{"formula": "the aqueous cleavage of the Si-N bond of Si(CH3)(OH)2-NHSiH3 (a cluster model of SiCN) by water", "case": "3 further explicit waters, in pure water, associative path", "xc": "LC-ωPBE-D3(BJ)/SMD//B3LYP-D4", "remark": "this method missed its lab check; ωB97M-V's Si-N barriers are far below those from measured etch rates", "Gibbs free energy barrier at 25 °C (largest rise from the reactants or any preceding minimum) [kJ mol⁻¹]": 97.1, "common logarithm of the transition-state theory (TST) rate per bond per second in pure water at 25 °C": -4.2}
{"formula": "the aqueous cleavage of the Si-N bond of Si(NH2)(OH)2-NH2 (a cluster model of silicon nitride) by water", "case": "3 further explicit waters, in pure water, associative path", "xc": "PBE0-D3(BJ)/SMD//B3LYP-D4", "remark": "this method missed its lab check; ωB97M-V's Si-N barriers are far below those from measured etch rates", "Gibbs free energy barrier at 25 °C (largest rise from the reactants or any preceding minimum) [kJ mol⁻¹]": 52.2, "common logarithm of the transition-state theory (TST) rate per bond per second in pure water at 25 °C": 3.6}
{"formula": "acid hydrolysis of the Si–N bond in the silicon nitride cluster model Si(NHSiH₃)(NH₂)₂-NH₂ by H₃O⁺ in aqueous solution", "case": "3 additional explicit water molecules, 1 M etchant, associative mechanism", "xc": "ωB97M-V/C-PCM//B3LYP-D4", "remark": "this method missed its lab check; ωB97M-V's Si-N barriers are far below those from measured etch rates", "Gibbs free energy barrier at 25 °C (largest rise from the reactants or any preceding minimum) [kJ mol⁻¹]": 28.5, "log₁₀(k_TST/s⁻¹) per bond (25 °C, [etchant] = 1 M)": 7.8}
{"formula": "aqueous Si-Si cleavage reaction between HF and the Si(SiH₃)(OH)F-SiH₃ cluster model of silicon", "case": "plus 3 explicit H2O, etchant conc. 1 M, proceeding associatively on a path other than the lowest found", "xc": "LC-ωPBE-D3(BJ)/SMD//B3LYP-D4", "remark": "this method missed its lab check", "Gibbs free energy barrier at 25 °C (largest rise from the reactants or any preceding minimum) [kJ mol⁻¹]": 96.4}
{"formula": "wet-etch reaction in which liquid water breaks the Si-Si bond of silicon modeled as a Si(OH)₃-SiH₃ cluster", "case": "+6 explicit H2O, pure H2O, associative, not the lowest path found", "xc": "ωB97M-V/SMD//B3LYP-D4", "remark": "this method missed its lab check", "Gibbs free energy barrier at 25 °C (largest rise from the reactants or any preceding minimum) [kJ mol⁻¹]": 91.3}
{"formula": "the aqueous cleavage of the Si-N bond of Si(NH2)3-NHBH2 (a cluster model of SiBN) by HF with H3O⁺", "case": "3 further explicit waters, etchant at 1 mol/L, its parts already together, associative path", "xc": "r2SCAN-D4/SMD//B3LYP-D4", "remark": "this method missed its lab check; probably overstates the barrier, as another protonated group would leave first; ωB97M-V's Si-N barriers are far below those from measured etch rates", "Gibbs free energy barrier at 25 °C (largest rise from the reactants or any preceding minimum) [kJ mol⁻¹]": 110.5, "log10 of the reaction rate per bond in 1/s from the Eyring equation at 25 °C with the preassociated etchant complex at 1 M": -6.6}
{"formula": "Ga-O bond breaking by H₂PO₄⁻(aq) in Ga₂O₃ modeled as a Ga(OH)₂(H₂O)-OGa(OH)₂(H₂O) cluster", "case": "pathway other than the lowest located, new ligand first coordinates at the metal center, 3 additional waters treated explicitly, 1 molar etchant", "xc": "r2SCAN-D4/SMD//B3LYP-D4", "remark": "this method missed its lab check; the metal has fewer neighbors than in many solids, so may react far more easily than its film; the metal may hold too few waters; ωB97M-V's barriers on metals are below measured ones; forms with a further bridge, which can be much lower, were left out", "Gibbs free energy barrier at 25 °C (largest rise from the reactants or any preceding minimum) [kJ mol⁻¹]": 26.7}
{"formula": "Ge-Si bond breaking by OH⁻(aq) in SiGe modeled as a Ge(SiH₃)(OH)₂-SiH₃ cluster", "case": "3 additional explicit water molecules, 1 M etchant, associative mechanism", "xc": "DLPNO-CCSD(T)/CBS//B3LYP-D4 plus ωB97M-V/SMD solvation", "remark": "this method missed its lab check; ωB97M-V's barriers for Ge and SiGe are far above those from measured etch rates", "Gibbs free energy barrier at 25 °C (largest rise from the reactants or any preceding minimum) [kJ mol⁻¹]": 81.8, "log₁₀(k_TST/s⁻¹) per bond (25 °C, [etchant] = 1 M)": -1.5}
{"formula": "reaction of Si(OH)F₂-H with F⁻ in water that breaks the Si–H bond", "case": "3 additional explicit water molecules, 1 M etchant, associative mechanism", "xc": "ωB97M-V/C-PCM//B3LYP-D4", "remark": "this method missed its lab check", "Gibbs free energy barrier at 25 °C (largest rise from the reactants or any preceding minimum) [kJ mol⁻¹]": 106.9, "log₁₀(k_TST/s⁻¹) per bond (25 °C, [etchant] = 1 M)": -5.9}
{"formula": "aqueous-phase Si–O bond scission in the SiO₂ cluster model Si(OH)₂F-OSi(OH)₃ by CH3COOH", "case": "3 additional explicit water molecules, 1 M etchant, associative mechanism", "xc": "PBE0-D3(BJ)/SMD//B3LYP-D4", "remark": "this method missed its lab check", "Gibbs free energy barrier at 25 °C (largest rise from the reactants or any preceding minimum) [kJ mol⁻¹]": 77.5, "log₁₀(k_TST/s⁻¹) per bond (25 °C, [etchant] = 1 M)": -0.8}
{"formula": "the aqueous cleavage of the Si-O bond of C6H18O3Si3 (SMILES C[Si]1(C)O[Si](C)(C)[O:2][Si:1](C)(C)O1, between its mapped atoms) by water", "case": "3 further explicit waters, in pure water, an alternative to the lowest path found, associative path", "xc": "ωB97M-V/SMD//B3LYP-D4", "remark": "this method missed its lab check", "Gibbs free energy barrier at 25 °C (largest rise from the reactants or any preceding minimum) [kJ mol⁻¹]": 149.3}
{"formula": "Al-O bond breaking by HF₂⁻(aq) in Al₂O₃ modeled as an Al(OH)F(H₂O)-OAl(OH)₂(H₂O) cluster", "case": "with 3 extra explicit water molecules and 1 M etchant, route where the new group first attaches to the metal", "xc": "ωB97M-V/C-PCM//B3LYP-D4", "remark": "this method missed its lab check; the metal has fewer neighbors than in many solids, so may react far more easily than its film; the metal may hold too few waters; ωB97M-V's barriers on metals are below measured ones; forms with a further bridge, which can be much lower, were left out", "Gibbs free energy barrier at 25 °C (largest rise from the reactants or any preceding minimum) [kJ mol⁻¹]": 39.4, "log₁₀(k_TST/s⁻¹) per bond (25 °C, [etchant] = 1 M)": 5.9}
{"formula": "Si-N bond breaking by OH⁻(aq) in SiCN modeled as a Si(NH₂)₃-N(CH₃)₂ cluster", "case": "3 additional explicit water molecules, 1 M etchant, associative mechanism", "xc": "LC-ωPBE-D3(BJ)/SMD//B3LYP-D4", "remark": "this method missed its lab check; ωB97M-V's Si-N barriers are far below those from measured etch rates", "Gibbs free energy barrier at 25 °C (largest rise from the reactants or any preceding minimum) [kJ mol⁻¹]": 71.8, "log₁₀(k_TST/s⁻¹) per bond (25 °C, [etchant] = 1 M)": 0.2}
{"formula": "OH⁻-induced cleavage in water of the Si-Cl bond of Si(OSiH₃)₂(OH)-Cl (a model cluster for SiO₂ containing Cl residues)", "case": "microsolvated by 3 additional H2O, c(etchant) = 1 mol/L, direct path without an adduct", "xc": "PBE0-D3(BJ)/SMD//B3LYP-D4", "remark": "this method missed its lab check", "Gibbs free energy barrier at 25 °C (largest rise from the reactants or any preceding minimum) [kJ mol⁻¹]": 53.6, "log₁₀(k_TST/s⁻¹) per bond (25 °C, [etchant] = 1 M)": 3.4}
{"formula": "aqueous cleavage of the Si-Si bond of SiH(OSiH3)(SiH3)-SiH3 (a cluster model of silicon's native oxide) by F⁻", "case": "3 additional explicit water molecules, 1 M etchant, associative mechanism", "xc": "ωB97M-V/SMD//B3LYP-D4", "remark": "this method missed its lab check; B3LYP-D4 and ωB97M-V disagree, so the saddle may be misplaced", "Gibbs free energy barrier at 25 °C (largest rise from the reactants or any preceding minimum) [kJ mol⁻¹]": 63.6, "log₁₀(k_TST/s⁻¹) per bond (25 °C, [etchant] = 1 M)": 1.6, "base-10 logarithm of the second-order rate constant per bond in L/(mol·s) from the Eyring equation at 25 °C and infinite dilution": 1.6}
{"formula": "Si-N bond scission by aqueous H₃PO₄ in Si(NHSiH₃)(NH₂)₂-NHSiH₃ (a model cluster for Si3N4)", "case": "3 additional explicit water molecules, 1 M etchant, associative mechanism", "xc": "r2SCAN-D4/SMD//B3LYP-D4", "remark": "this method missed its lab check; probably overstates the barrier, as another protonated group would leave first; ωB97M-V's Si-N barriers are far below those from measured etch rates", "Δ‡G at 25 °C (greatest increase from the reactants or any preceding local minimum, counting those off the path) [kJ mol⁻¹]": 42.3, "log₁₀(k_TST/s⁻¹) per bond (25 °C, [etchant] = 1 M)": 5.4}